Compound, Space group, Case, Method, Remark, Result, observed
B2AsP, Pmc21, -, PET-MAD-S 1.6 (machine-learned potential), -, energy relative to the composition-weighted average of BP and BAs in their P63mc forms 15.35 meV/atom, -
HgK2SiSe4, I-42m, -, DFT (r2SCAN), -, hole conductivity effective mass (directional harmonic mean) 1.140 m_0, -
B2 PdAl, Pm-3m, -1.2% biaxial strain in the (001) plane, HISS, "doubtful: the k-mesh, or the interpolation on it, may be too coarse", "energy difference ΔE with respect to the unstrained lattice 1.650 meV/atom; average in-plane normal stress (+ tensile, − compressive) -1.501 GPa", -
Al4Se3Po2, C2/m, -, hybrid DFT (HSE06), -, formation energy -0.46 eV per atom, -
In3Al2P3As2, R3m, at 1.5 GPa, DFT (r2SCAN), -, cell volume per atom 24.1 Å³ per atom, -
Zr2Hf, P6/mmm, "-1.5% (0001) biaxial strain, out-of-plane dimension fixed", DFT (r2SCAN), -, min. optical phonon freq. at Γ (imag. as negative) 102.0 cm^-1, -
PtGeSi, Imm2, -, optB88-vdW, -, cell volume per atom 17.5 Å³ per atom, -
CuBiOTe, P4/nmm, -1.5% uniaxial strain along [100], hybrid DFT (HSE06), doubtful, calculated minimum direct band gap 0.861 eV, -
cubic SnNb3, -, [001] axis strained uniaxially by -0.8%, r²SCAN-L, -, calculated electronic band gap 0.00 eV, "unstrained SnNb3 (A15, Pm-3n): band gap = 0 eV (a metal, no gap)"
Ag2H6N2IBr, Pm, -, MACE-MPA-0 (machine-learned potential), -, cell volume per atom 18.1 Å³ per atom, -
Sr2LaNbO6, Fm-3m, -, hybrid DFT (HSE06), -, calculated electronic band gap 4.59 eV, -
AlSb, -, biaxially strained by -3.6% in the (001) plane, DD-RSH-CAM, -, calculated minimum direct band gap 2.177 eV, unstrained AlSb (F-43m): smallest direct gap = 2.3 eV (300 K)